DFT results

Cu3FeP4O16 [Pm, No. 6]; r2SCAN+U; field gradient Vzz (Fe) 8.57 ×10²¹ V/m²; field gradient's asymmetry (Fe) 0.17
In2Ga4Al [Cmmm]; r2SCAN; field gradient Vzz (In) 4.16 ×10²¹ V/m²; field gradient's asymmetry (In) 0.59; quadrupole coupling size (In) 77.6 MHz; highest NQR line (In) 12.6 MHz; field gradient Vzz (Al) -0.23 ×10²¹ V/m²; field gradient's asymmetry (Al) 0.99
lanthanum oxysulfate [I-42m, No. 121]; r2SCAN; field gradient Vzz (La) -19.3 ×10²¹ V/m²; field gradient's asymmetry (La) 0.33; quadrupole coupling size (La) 96.2 MHz; highest NQR line (La) 20.4 MHz; field gradient Vzz (S) -0.28 ×10²¹ V/m²; field gradient's asymmetry (S) 0.00
LaCoGa3 [I4mm]; r2SCAN; field gradient Vzz (La) 7.86 ×10²¹ V/m²; field gradient's asymmetry (La) 0.01; quadrupole coupling size (La) 39.1 MHz; highest NQR line (La) 8.39 MHz; field gradient Vzz (Co) 2.21 ×10²¹ V/m²; field gradient's asymmetry (Co) 0.22
In3CrTi4 [P4/mmm, No. 123]; r2SCAN; field gradient Vzz (Cr) 6.11 ×10²¹ V/m²; field gradient's asymmetry (Cr) 0.00; quadrupole coupling size (Cr) 22.2 MHz; highest NQR line (Cr) 11.1 MHz
VCr2 [I4/mmm]; r2SCAN; field gradient Vzz (V) 1.03 ×10²¹ V/m²; field gradient's asymmetry (V) 0.00; quadrupole coupling size (V) 1.29 MHz; highest NQR line (V) 0.277 MHz; field gradient Vzz (Cr) -0.18 ×10²¹ V/m²; field gradient's asymmetry (Cr) 0.00
MnMg2BaSe4 [Cmcm, No. 63]; r2SCAN+rVV10; field gradient Vzz (Ba) 1.81 ×10²¹ V/m²; field gradient's asymmetry (Ba) 0.40; quadrupole coupling size (Ba) 10.3 MHz; highest NQR line (Ba) 5.30 MHz; field gradient Vzz (Mg) 0.43 ×10²¹ V/m²; field gradient's asymmetry (Mg) 0.26
MgRb2SiS4 [Fddd, No. 70]; r2SCAN+rVV10; field gradient Vzz (Rb) 5.12 ×10²¹ V/m²; field gradient's asymmetry (Rb) 0.55; quadrupole coupling size (Rb) 16.5 MHz; highest NQR line (Rb) 8.67 MHz; field gradient Vzz (Mg) -0.95 ×10²¹ V/m²; field gradient's asymmetry (Mg) 0.40
Nb3Mo2Mn [Cmmm]; r2SCAN; field gradient Vzz (Mn) -0.99 ×10²¹ V/m²; field gradient's asymmetry (Mn) 0.03; quadrupole coupling size (Mn) 7.90 MHz; highest NQR line (Mn) 2.37 MHz
SnGeF6 [C2/c, No. 15]; r2SCAN; field gradient Vzz (Sn) -10.0 ×10²¹ V/m²; field gradient's asymmetry (Sn) 0.12; field gradient Vzz (Ge) -6.90 ×10²¹ V/m²; field gradient's asymmetry (Ge) 0.76; quadrupole coupling size (Ge) 32.7 MHz; highest NQR line (Ge) 5.19 MHz
Sn4Ga3PdBa2 [P-4m2, No. 115]; r2SCAN; field gradient Vzz (Ba) -3.23 ×10²¹ V/m²; field gradient's asymmetry (Ba) 0.48; quadrupole coupling size (Ba) 18.4 MHz; highest NQR line (Ba) 9.57 MHz; field gradient Vzz (Pd) -3.09 ×10²¹ V/m²; field gradient's asymmetry (Pd) 0.00
C14H14N6O [Cc]; r2SCAN+rVV10; field gradient Vzz (O) -20.1 ×10²¹ V/m²; field gradient's asymmetry (O) 0.85; quadrupole coupling size (O) 12.4 MHz; highest NQR line (O) 3.37 MHz
matlockite-type lead bromofluoride; r2SCAN; field gradient Vzz (Pb) 8.87 ×10²¹ V/m²; field gradient's asymmetry (Pb) 0.00; field gradient Vzz (Br) -6.89 ×10²¹ V/m²; field gradient's asymmetry (Br) 0.00; quadrupole coupling size (Br) 51.4 MHz; highest NQR line (Br) 25.7 MHz
SmNaCs2Cl6 [Fm-3m, No. 225]; r2SCAN+rVV10; field gradient Vzz (Cs) 0.00 ×10²¹ V/m²; field gradient Vzz (Na) 0.00 ×10²¹ V/m²; field gradient Vzz (Sm) 0.00 ×10²¹ V/m²; field gradient Vzz (Cl) 2.41 ×10²¹ V/m²; field gradient's asymmetry (Cl) 0.00; quadrupole coupling size (Cl) 4.77 MHz
Zn5Pt2Ba [Immm, No. 71]; r2SCAN; field gradient Vzz (Ba) 10.9 ×10²¹ V/m²; field gradient's asymmetry (Ba) 0.98; quadrupole coupling size (Ba) 62.0 MHz; highest NQR line (Ba) 35.6 MHz
Al12MnMg16 [R3m, No. 160]; r2SCAN; field gradient Vzz (Mn) 2.18 ×10²¹ V/m²; field gradient's asymmetry (Mn) 0.00; quadrupole coupling size (Mn) 17.4 MHz; highest NQR line (Mn) 5.22 MHz
Mn5VNb4 [P4/mmm, No. 123]; r2SCAN; field gradient Vzz (V) 0.10 ×10²¹ V/m²; field gradient's asymmetry (V) 0.00; quadrupole coupling size (V) 0.132 MHz; highest NQR line (V) 0.028 MHz
Mo3YLiO8 [P3m1, No. 156]; r2SCAN+U; field gradient Vzz (Li) -0.12 ×10²¹ V/m²; field gradient's asymmetry (Li) 0.05; quadrupole coupling size (Li) 0.116 MHz; highest NQR line (Li) 0.058 MHz; field gradient Vzz (Y) -2.75 ×10²¹ V/m²; field gradient's asymmetry (Y) 0.51
AlZn7 [P-6m2, No. 187]; r2SCAN; field gradient Vzz (Al) 2.55 ×10²¹ V/m²; field gradient's asymmetry (Al) 0.00; quadrupole coupling size (Al) 9.05 MHz; highest NQR line (Al) 2.71 MHz
PtCoMn2N [P4/mmm, No. 123]; r2SCAN; field gradient Vzz (Mn) -3.31 ×10²¹ V/m²; field gradient's asymmetry (Mn) 0.43; quadrupole coupling size (Mn) 26.4 MHz; highest NQR line (Mn) 7.65 MHz; field gradient Vzz (Co) -3.87 ×10²¹ V/m²; field gradient's asymmetry (Co) 0.30
NbZr3C2N2 [R-3m, No. 166]; r2SCAN; field gradient Vzz (N) -0.20 ×10²¹ V/m²; field gradient's asymmetry (N) 0.00; quadrupole coupling size (N) 0.101 MHz; highest NQR line (N) 0.076 MHz
Ga3Ag2Sc2 [Cmcm, No. 63]; r2SCAN; field gradient Vzz (Ag) -6.76 ×10²¹ V/m²; field gradient's asymmetry (Ag) 0.78
NpInNa2Se4 [P2/m, No. 10]; r2SCAN+rVV10; field gradient Vzz (In) 3.53 ×10²¹ V/m²; field gradient's asymmetry (In) 0.45; quadrupole coupling size (In) 65.8 MHz; highest NQR line (In) 10.8 MHz
V4Co2Ir3 [C2/m]; r2SCAN; field gradient Vzz (Co) 2.80 ×10²¹ V/m²; field gradient's asymmetry (Co) 0.76; quadrupole coupling size (Co) 28.5 MHz; highest NQR line (Co) 5.72 MHz